First-principles data

r2SCAN predicts that Ti3MgLi2O8 (P213) has a density of 3.52 g/cm³, an energy above competing phases of 0 meV/atom and a cohesive energy of 6.08 eV/atom.

r2SCAN gives Mo3Nb2O14 (Pm) a density of 4.36 g/cm³, an energy above competing phases of 16 meV/atom and a cohesive energy of 6.02 eV/atom.

r2SCAN predicts that Os5Gd2NaSi5 (P4/nmm) has a density of 10.46 g/cm³, an energy above competing phases of 15 meV/atom, a cohesive energy of 6.25 eV/atom and a states at Fermi level of 0.39 per eV per atom.

r2SCAN gives CsCl-type BeRh a density of 8.80 g/cm³, an energy above competing phases of -59 meV/atom, a cohesive energy of 5.25 eV/atom and a states at Fermi level of 0.62 per eV per atom. Measurements on it find a density of 9.036 g/cm³ (X-ray density).